Simulation summary

The etch step (*N)2(*NH)SiF + FNO(g) → (*N)2SiF2 + *NH(NO) (FNO breaking the Si-N back bond (to *NH)) on β-Si3N4(0001) with 6.0 NH2 and 6.0 NH per nm² (1.50 nm² cell) was studied in transition-state theory on HSE06-D3(BJ)//r2SCAN+rVV10 (remark: r2SCAN+rVV10 missed its lab check on barriers; a lower path may exist), where its log10(rate/s⁻¹) per free site, from the gas at 1 Torr and 25 °C equals -22.1, its log10(rate/s⁻¹) per free site, from the gas at 1 Torr and 250 °C equals -12.6, its log10(rate/s⁻¹) per free site, from the gas at 1 Torr and 600 °C equals -7.4 and its log10 of the first-order rate constant in s⁻¹ for reaction of the adsorbed reactant at 25 °C equals -12.3.
Within r2SCAN, P on Ge's site next to P on Ge's site in diamond-cubic Ge (Fd-3m) (in its lowest form at each charge) (remark: the pair may not be bound; one charge would lose its carrier to a band) is found to have a (+2/+1) defect level above the top of the valence band of -0.04 eV, a pressure coefficient of the (+2/+1) transition level relative to the valence band maximum of 8 meV/GPa and a d[E<sub>C</sub> − ε(+2/+1)]/dP of 39 meV/GPa.
Within ωB97X-D3(BJ), gaseous CoH(CO)3⁺ (doublet, cation of: tricarbonylhydridocobalt) is found to have a cobalt–hydrogen distance of 1.475 Å, a min. Co-C distance (centre to ligand) of 1.872 Å, a longest centre–ligand distance r<sub>max</sub>(Co–C) of 1.952 Å, a narrowest C–Co–C angle of 101 deg, a largest angle subtended at Co by two C atoms of 158 deg and a min ∠C-Co-H of 79 deg.
Within ωB97X-D3(BJ), gaseous Cu(NH2) (name: amidocopper) is found to have a copper–nitrogen distance of 1.831 Å.
Heusler MgNi2In (Fm-3m) was studied in r2SCAN (remark: not checked against measurements), where its contribution of open sheets to the total Fermi surface area equals 80 % and its closed hole pocket share of the Fermi surface area equals 20 %.
the reaction Ru(chd)(CO)3* + O* → Ru(cyclo[CH2CHCHCHCHCH])(CO)3* + OH* on Ru(10-11) (chd: 1,3-cyclohexadiene) was studied in r2SCAN+rVV10//rev-vdW-DF2 (remark: this method puts whole depositions too far uphill), where its reaction energy relative to isolated adsorbed species, without coadsorbate interactions equals 0.05 eV.
Within PBEsol, rutile TiO2 ((101) film strained 50% of the way to the lattice of SnO2, space group P1) (remark: not checked against measurements) is found to have an elastic strain energy relative to the stress-free state of 33.4 meV per formula unit, a mean in-plane stress (positive for tension) of 6.7 GPa, an imposed in-plane lattice strain via the basal cell edge (+ = tensile) of 1.91 % and an imposed in-plane lattice strain via the c-axis length (+ = tensile) of 4.63 %.
the gas-phase reaction Rh2Cl2(PF3)4 → Rh2Cl2(PF3)3 + PF3 was studied in a collision-limit estimate on PBE0-D3(BJ) with Lindemann falloff (remark: not checked against measurements), where its upper-limit log10 k (k in s⁻¹) at 300 °C with 100 Pa of N<sub>2</sub> as bath gas equals -0.1.
Within r2SCAN-D4//ωB97X-D3(BJ), the gas-phase dissociation SeH(SMe) → Se(SMe) + H (remark: not checked against measurements) is found to have a bond strength (BDE, 0 K) of 2.63 eV.
The C<sub>Mo</sub> defect in 3R-MoS<sub>2</sub> (in the growth that favours it most, with chemical potentials relative to the elements of 0 eV for C and -2.97 eV for Mo) was studied in r2SCAN+rVV10 with HSE06 band edges (remark: not checked against measurements), where its energy of formation for net charge +1 with the electron chemical potential at the VBM equals 5.00 eV, its energy of formation for net charge 0 with the electron chemical potential at the VBM equals 4.93 eV, its energy of formation for net charge -1 with the electron chemical potential at the VBM equals 5.49 eV, its energy of formation for net charge -2 with the electron chemical potential at the VBM equals 6.58 eV and its formation energy with the Fermi level at midgap equals 4.77 eV.
Within LAK, substitutional C at the O site in an amorphous HfO<sub>2</sub> stack between W(110) electrodes with 6.2 extra O/nm² (1.0 Å from the electrode's outer plane at interface 1, at a site bonded to 1 Hf + 2 W, 8.8×10¹³ per cm²) (remark: one site in one model) is found to have a ΔN<sub>Bader</sub> of the electrode due to the defect (positive for electrons gained) of -0.54 and a Bader charge of the C atom of -1.72 e.
H trapped at a vacancy in W (Im-3m) (vacancies in equilibrium, under 1 bar of H2, if no compound forms) was studied in r2SCAN+rVV10 on rescaled r2SCAN geometries (remark: not checked against measurements; it has a very soft mode at the vacancy, so its vibrations are rough), where its log₁₀ solubility of H (H/host atomic ratio) at 100 °C equals -46.3, its log₁₀ solubility of H (H/host atomic ratio) at 400 °C equals -26.5 and its log₁₀ solubility of H (H/host atomic ratio) at 800 °C equals -17.3.
Within r2SCAN, cleavage fracture on (111) planes in ZrC (Fm-3m, #225) (cut between atomic planes 1.36 Å apart, with Zr outermost on one side and C on the other) (remark: the electronic state may change as the cut opens; r2SCAN probably overstates the clean faces' magnetism) is found to have an unrelaxed E<sub>sep</sub> (opening δ = 0.15 Å) of 0.223 J/m2, an unrelaxed E<sub>sep</sub> (opening δ = 0.3 Å) of 0.805 J/m2, an unrelaxed E<sub>sep</sub> (opening δ = 0.45 Å) of 1.620 J/m2, an unrelaxed E<sub>sep</sub> (opening δ = 0.6 Å) of 2.566 J/m2, an unrelaxed E<sub>sep</sub> (opening δ = 0.73 Å) of 3.429 J/m2 and an unrelaxed E<sub>sep</sub> (opening δ = 0.8 Å) of 3.896 J/m2.
ZnCl<sub>2</sub> (P4<sub>2</sub>/nmc, #137) was studied in rev-vdW-DF2 (remark: not checked against measurements; has imaginary modes), where its ΔH<sub>f</sub>(298 K) from Zn(s) and Cl<sub>2</sub>(g, 1 bar), harmonic approximation equals -1.266 eV/atom.
The W<sub>Si</sub> defect in 4H-SiC (P6<sub>3</sub>mc, #186) (4H polytype, charge 0, spin 1, on the quasi-cubic site of Si, about C3v symmetry, nucleus: Si with 4 C at 1.87 to 1.91 Å, 3.03 Å from the atom with the most spin, mean of 3 alike) was studied in HSE06 (remark: the isotropic part lacks core polarization), where its eigenvalue of A(²⁹Si) closest to zero equals -32.8 MHz, its median-magnitude eigenvalue of A(²⁹Si) equals -33.3 MHz and its largest-magnitude principal component of A(²⁹Si) equals -37.5 MHz.
The reaction O-H* + HfCl4 → O-HfCl3* + HCl (first ligand exchange) on hydroxylated hexagonal-phase La<sub>2</sub>O<sub>3</sub> (0001) (OH coverage = 10.0 nm⁻²) (1.20 nm² cell) was studied in r2SCAN+rVV10 (remark: not checked against measurements), where its ΔE<sub>rxn</sub> from the separated reactants to the separated products, at the most favourable site found equals -2.81 eV.
Within rev-vdW-DF2//r2SCAN+rVV10, the etch step (*Ge)2(*GeF)SiF + H(g) → (*Ge)(*GeF)SiHF + *Ge• (H• breaking the Si-Ge back bond, from the Si side) on F-terminated Si<sub>0.5</sub>Ge<sub>0.5</sub>(100)-(2×1) with one F per dimer atom (at a site with one Si that starts bonded to F at 1.59, Ge at 2.38, Ge at 2.38 and Ge at 2.46 Å, whose 2.38 Å bond breaks, 1.22 nm² cell) (remark: not checked against measurements; one random arrangement of the alloy) is found to have a relative energy of the product (separated reactants = 0) of -1.47 eV and a reaction energy at the most favourable site found (product relative to separated reactants) of -1.54 eV.
Si on Co's site in B20 CoSi (P213) was studied in PBEsol (remark: not checked against measurements), where its lowest eigenvalue of the elastic dipole tensor (positive for lattice expansion) equals 7.7 eV, its intermediate principal elastic dipole component (sign convention: positive = expansive) equals 7.7 eV and its largest principal value of the elastic dipole tensor (positive for lattice expansion) equals 10.4 eV.
Within r2SCAN, L12 ScGa<sub>3</sub> (Pm-3m, #221) (remark: not checked against measurements) is found to have a total Fermi surface area, summed over both spins of 33.2 Å⁻², an average Fermi velocity of 9.49 ×10⁵ m/s and an electronic density of states at the Fermi energy, N(E<sub>F</sub>) of 0.430 states/(eV atom).
Within HSE06 on r2SCAN geometries, Ga-site-doped GaN (P63mc, [Sn]/([Sn]+[Ga]) = 6.25%, N_Sn = 2.7×10²¹ cm⁻³) (periodic array of neutral dopants, at the undoped r2SCAN lattice, no spin-orbit coupling) (remark: not checked against measurements; the Fermi level is uncertain) is found to have a penetration of the Fermi level into the conduction band of 1.799 eV.
Within RPBE//rev-vdW-DF2, H<sub>2</sub>O* + Br* → HBr* + OH* on Mo(110) (6.2 Br/nm² precoverage) (1.12 nm² cell) (remark: not checked against measurements) is found to have a reaction energy relative to isolated adsorbed species, without coadsorbate interactions of 1.13 eV.
Within ωB97M-V/C-PCM//B3LYP-D4, low-k OSG Si-O scission by HF with H<sub>3</sub>PO<sub>4</sub> (aqueous, cluster model Si(OSiH<sub>3</sub>)<sub>2</sub>(CH<sub>3</sub>)-OSiH<sub>3</sub>) (3 further explicit waters, etchant at 1 mol/L, its parts already together, associative path) (remark: this method missed its lab check) is found to have a Gibbs free energy of the reactant complex relative to the separated reactants at 25 °C of 38.8 kJ mol⁻¹, a relative Gibbs energy of TS1 (Si-F bond forming and H transfer, 25 °C, separated reactants taken as zero) of 83.4 kJ mol⁻¹, a relative free energy ΔG of the adduct IM1 at 25 °C (separated reactants taken as zero) of 78.1 kJ mol⁻¹, a G(INT2, adduct) − G(separated reactants) at 25 °C of 59.4 kJ mol⁻¹, a G<sub>rel</sub> of the 3rd TS (Si-O bond-breaking step, T = 25 °C, zero at isolated reactants) of 61.3 kJ mol⁻¹ and a Gibbs free energy of the product complex relative to the separated reactants at 25 °C of 28.4 kJ mol⁻¹.
gaseous IrCp(C4H6) (C4H6: butadiene) was studied in ωB97M-V//PBE0-D3(BJ), where its spin multiplicity of the lowest-energy spin state equals 1.
the gas-phase reaction Hf(vinyl)4 → HfH(vinyl)3 + C2H2 was studied in ωB97M-V, where its absolute value of the TS imaginary frequency equals 176 1/cm, its breaking C-H bond length in the transition state equals 2.020 Å, its breaking Hf-C bond length in the transition state equals 2.494 Å and its TS Hf-H bond distance (bond being made) equals 1.857 Å.
Within r2SCAN+rVV10, antipolar Pbca-Hf<sub>0.5</sub>Zr<sub>0.5</sub>O<sub>2</sub> with 25% of the host cations replaced by germanium (stress-free, one quasi-random Hf12Zr12Ge8O64 cell) is found to have an average Bader charge of Ge of 2.50 e, an average Bader charge of Hf of 2.73 e, an average Bader charge of Zr of 2.69 e and an average Bader charge of O of -1.33 e.
Within r2SCAN-D4//ωB97X-D3(BJ), the gas-phase dissociative electron attachment e⁻ + Ge(OAc)2 → Ge(OAc) + OAc⁻ (remark: not checked against measurements) is found to have a thermochemical threshold at 0 K of 0.98 eV.
an isolated system of one neutral xenon atom and one neutral lanthanum atom (lowest electronic state found, relative to the separate atoms) was studied in scalar-relativistic LDA (remark: not checked against measurements), where its interatomic potential energy U(r) at r = 0.8 Å equals 793.8 eV, its interatomic potential energy U(r) at r = 0.9 Å equals 511.8 eV, its interatomic potential energy U(r) at r = 1 Å equals 339.4 eV, its interatomic potential energy U(r) at r = 1.1 Å equals 234.1 eV, its interatomic potential energy U(r) at r = 1.2 Å equals 165.9 eV and its interatomic potential energy U(r) at r = 1.3 Å equals 119.3 eV.
An In atom (bonded to 6 O at 2.15 to 2.34 Å) in a-InZnO (In:Zn = 2:1) (defect-free, quenched sample 2) was studied in LAK on r2SCAN geometries (remark: such values missed their lab check, which had only other elements; a learned potential made the glass), where its QCC C_Q for In-115 equals -135 MHz.
Within PBEsol, the band of the symmetric C-H stretch of CH3 bonded to C (mixed with the antisymmetric C-H stretch of CH3 bonded to N; one mode per cell) at the reacting site after the step O-H* + O-Hf(NEtMe)3* → (O)2Hf(NEtMe)2* + HNEtMe (earlier: Hf(NEtMe)4 binds at O-H and loses NEtMe as HNEtMe) on OH-terminated amorphous SiO<sub>2</sub> (4.1 OH nm⁻²) (1.5 nm² cell) (remark: one small patch, and a learned potential made the glass; the product may have lower forms) is found to have an average bond length for the stretching mode of 1.103 Å.
Within RPBE//rev-vdW-DF2, H<sub>2</sub>(a) → 2 H(a) on WSi<sub>2</sub>(112) (tetragonal, Si termination) is found to have an intrinsic activation energy of the surface step, from the adsorbed reactant of 0.73 eV and an E<sub>TS</sub> − E(gas-phase reactant) of 0.75 eV.
Within LAK on r2SCAN geometries, an O atom (neighbours Ga at 1.84 Å (which has 3 O), Ga at 1.88 Å (4 O), Zn at 1.97 Å (4 O); 2.86 Å from the defect) at an O vacancy holding one H (charge 0; as H on metal; the missing O was bonded to 3 Ga; nearest metals Ga at 1.7 Å, Ga at 1.9 Å, Ga at 2.2 Å, Zn at 3.1 Å and Ga at 3.1 Å) in amorphous Ga-Zn oxide (Ga:Zn = 2:1) (remark: a learned potential made the glass; this form is never the stable one in HSE06) is found to have a local s spin magnetization inside the PAW sphere of 0.007 electrons and a p component of the local spin magnetization in the PAW sphere of 0.068 electrons.
Within RPBE + dilute-defect thermodynamics with r2SCAN vibrations, the V<sub>Al</sub> defect in Al<sub>3</sub>Zr (I4/mmm, #139) (site of multiplicity 4 and symmetry -4m2, D023 structure) (remark: the same calculation in r2SCAN missed its lab check on diffusion in compounds) is found to have a lg c<sub>d</sub> at thermal equilibrium, 400 °C, stoichiometric material, c<sub>d</sub> per lattice site of -14.2, a log10 c<sub>eq</sub> (per lattice site) at 400 °C, Al-rich by 0.2 at.% of -16.6 and a log10 c<sub>eq</sub> (per lattice site) at 400 °C, Zr-rich by 0.2 at.% of -12.3.